Within r2SCAN+rVV10, the reaction O-H* + Mo(NtBu)2(NMe2)2 → O-Mo(NtBu)(NHtBu)(NMe2)2* (Mo(NtBu)2(NMe2)2 = bis(tert-butylimido)bis(dimethylamido)molybdenum) on amorphous SiO2 with 4.1 OH per nm² (1.45 nm² cell) (remark: one patch of a glass that a learned potential made; the reference surface relaxed to a lower form; the slab has a lower form) is found to have a Bader charge of the reacting O atom at the transition state of -1.52 e, a Bader charge of the reacting H atom at the transition state of 0.59 e, a Bader charge of the reacting Mo atom at the transition state of 2.27 e and a Bader charge of the reacting N atom at the transition state of -1.20 e.